Calculated properties

At the RPBE level, the Ni adatom on Ni/Si-terminated fluorite NiSi2(331) (ideal cut, lowest-energy termination) (remark: not checked against measurements; which defect holds an off-stoichiometry is unsure; this ideal face wouldn't be stable in equilibrium) shows an effective formation energy at 300 °C relative to the stoichiometric bulk crystal of 0.84 eV.

At the RPBE//r2SCAN+rVV10 level, the etch step (*Ge)2(*SiCl)SiCl → the surface without it + SiCl2(g) (SiCl2 leaving, with its neighbour's Cl; Ge in place of two of the site's Si neighbours) on Cl-terminated Si(100)-(2×1), one Cl per dimer atom (surface area of 1.18 nm² per cell) (remark: not checked against measurements; for the first to leave a perfect terrace) shows a ΔE_rxn before desorption of the products of 3.95 eV.